Formula & Space group & Method & Result \\
\hline
Zr$_{3}$C$_{2}$ & Fddd & r²SCAN & B$_{0}$ 162 GPa \\
Th6Mn23 & Fm-3m & r²SCAN & absolute local spin moment on Th including SOC 0.17 μ_B; total spin magnetic moment with spin-orbit coupling 29.41 μB per formula unit \\
Mg2SBr2 & P-3m1 & r2SCAN+rVV10 & mean atomic volume 22.7 Å³ per atom \\
VTlSbI$_{6}$ & P312 & r2SCAN+U+rVV10 & formation energy from the elements -0.54 eV per atom \\
Ga$_{3}$NiV$_{12}$ & Pmmm & r²SCAN & mass per unit volume 6.87 g cm⁻³ \\
Na$_{8}$As$_{2}$Po & Immm & r2SCAN+rVV10 & electron occupation of the 4s subshell per arsenic atom 1.8; centre of gravity of the occupied As 4s states with respect to the top of the valence band -9.07 eV; electron occupation of the 4p subshell per arsenic atom 4.8; centre of gravity of the occupied As 4p states with respect to the top of the valence band -0.90 eV; electron occupation of the 6p subshell per polonium atom 5.2; centre of gravity of the occupied Po 6p states with respect to the top of the valence band -2.41 eV \\
ZnPtYGe$_{2}$ & I-4m2 & r²SCAN & average Bader volume per Y atom 16.0 Å^3; average Bader volume per Pt atom 23.0 Å^3; average Bader volume per Zn atom 13.1 Å^3; average Bader volume per Ge atom 18.9 Å^3 \\
TiIn$_{2}$CsCl$_{6}$ & C2/m & r2SCAN+U+rVV10 & formation energy from the elements -1.60 eV per atom \\
PdFeTi$_{6}$ & C2/m & r²SCAN & magnetic moment 0.00 μB per atom \\
RaInIO6 & P312 & r²SCAN & energy separation between the two highest valence bands 0.00 eV \\
BiAu$_{6}$Pd$_{2}$ & C2/m & r²SCAN & electron occupation of the 6p subshell per bismuth atom 3.1; bismuth 6p band centre (filled states only, Fermi level at zero) -4.30 eV \\
blödite-type Na$_{2}$Co(SO$_{4}$)$_{2}$·4H$_{2}$O & - & r2SCAN+U & magnetic polarization J 0.14 T \\
BaRuIn4 & Pmma & r²SCAN & density of states at the Fermi level 0.59 per eV per atom \\
OsLi$_{8}$O$_{6}$ & P-1 & HSE06 & theoretical band gap 1.99 eV \\
InAg$_{2}$Sr$_{3}$ & P4/mmm & r²SCAN & 450 nm reflectance 49 %; 550 nm reflectance 55 %; 633 nm reflectance 44 %; 650 nm reflectance 44 % \\
Rh$_{6}$FeTi & P4/mmm & r²SCAN & plasma energy 4.30 eV; rms band velocity at the Fermi level 3.57 ×10⁵ m/s; ρ·λ 10.5 ×10⁻¹⁶ Ω m²; smallest intraband plasma frequency 4.17 eV; maximum plasma energy ħω_p 4.55 eV; ρλ product along the best axis 9.60 ×10⁻¹⁶ Ω m² \\